Simulation summary

orthorhombic LuLiCs2Sb2 (Ibam); r²SCAN+rVV10; E_form: -0.87 eV atom⁻¹